monoclinic NbNi2Te2Se [#11], nanosheet, 2L by rVV10 => energy of cleavage 0.48 J/m2